Computed values

Formula	Functional	Nearest-neighbour Al_ads–Mo_surf distance [Å]	Nearest-neighbour N_ads–Mo_surf distance [Å]	Length of the Al–C bond in the adsorbed state [Å]	Length of the Al–N bond in the adsorbed state [Å]	Length of the C–N bond in the adsorbed state [Å]
Al(N(CH3)2)(CH3) adsorbed on Mo(110)	rev-vdW-DF2	2.66	2.24	1.97	1.95	1.47